Computed values

gaseous BiBr2, name: bismuth dibromide | G0W0@ωB97X-D3(BJ)//ωB97X-D3(BJ) (remark: not checked against measurements) | vertical ionization energy from occupied level 1 (counted from the HOMO, degenerate levels as one) 8.2 eV | vertical ionization energy from occupied level 2 (counted from the HOMO, degenerate levels as one) 10.5 eV | vertical ionization energy from occupied level 3 (counted from the HOMO, degenerate levels as one) 10.8 eV | vertical ionization energy from occupied level 4 (counted from the HOMO, degenerate levels as one) 11.0 eV | vertical ionization energy from occupied level 5 (counted from the HOMO, degenerate levels as one) 11.6 eV | vertical ionization energy from occupied level 6 (counted from the HOMO, degenerate levels as one) 11.8 eV
gaseous BCl2(NC4H8), name: dichloro(pyrrolidino)borane | G0W0@ωB97X-D3(BJ)//ωB97X-D3(BJ) | vertical ionization energy from occupied level 1 (counted from the HOMO, degenerate levels as one) 9.6 eV | vertical ionization energy from occupied level 2 (counted from the HOMO, degenerate levels as one) 11.2 eV | vertical ionization energy from occupied level 3 (counted from the HOMO, degenerate levels as one) 11.6 eV | vertical ionization energy from occupied level 4 (counted from the HOMO, degenerate levels as one) 11.9 eV | vertical ionization energy from occupied level 5 (counted from the HOMO, degenerate levels as one) 12.5 eV | vertical ionization energy from occupied level 6 (counted from the HOMO, degenerate levels as one) 12.7 eV
gaseous Zn(OtBu)2, name: bis(tert-butoxo)zinc | G0W0@ωB97X-D3(BJ)//ωB97X-D3(BJ) | vertical ionization energy from occupied level 1 (counted from the HOMO, degenerate levels as one) 9.7 eV
gaseous InHMe2, name: hydridodimethylindium | G0W0@ωB97X-D3(BJ)//ωB97X-D3(BJ) | vertical ionization energy from occupied level 1 (counted from the HOMO, degenerate levels as one) 9.5 eV
gaseous AlH, name: aluminium monohydride | G0W0@ωB97X-D3(BJ)//ωB97X-D3(BJ) | vertical ionization energy from occupied level 1 (counted from the HOMO, degenerate levels as one) 8.3 eV